Compound & Case & Theory & Remark & Result \\
\hline
zincblende GaAs & Se incorporated on the As sublattice paired with H at an interstitial site (Se_As–H_i), C3v-symmetric defect, net charge 0 & RPBE at r²SCAN's lattice & - & bond length H-Ga (at the defect, 64-site cell, one k-point) 1.635 Å \\
bond scission in RuCl2(CO)3* yielding RuCl(CO)3* + Cl* on Al-terminated RuAl(100) after adsorption of an additional 14.9 Al atoms nm⁻² & slab cell with a surface area of 1.07 nm² & optB88-vdW//rev-vdW-DF2 & the same calculation in rev-vdW-DF2 missed its lab check on clean surfaces' barriers; the layer is metastable; a lower path, on which other bonds change too, may exist & energy of the transition state relative to the gas-phase reactant -3.92 eV \\